Simulation summary

Within r2SCAN, orthorhombic YSc2IrO8 (yttrium scandium iridium oxide) in Cmmm is found to have a total magnetic moment per atom of 0.00 μ_B/atom.

Within r²SCAN+rVV10, Tl3Pb2NpS6 in C2/m is found to have a total magnetic moment per atom of 0.00 μ_B/atom.